Computed values

crystal & system & theory & shortest bond length Ir-Ir [Å] & longest bond length Ir-Ir [Å] & bond length Ir-C (to the adsorbate) [Å] \\
\hline
Ir(111), with a quarter layer of O in fcc hollows (2×2) & surface Ir atom (bonded to 9 Ir, and to C of the adsorbate; 1.1 Å below the adsorbate-free surface's top heavy atom) beside intact adsorbed Pt(MeCp)Me3, coverage 0.98 per nm² & r2SCAN+rVV10 & 2.72 & 2.77 & 2.26 \\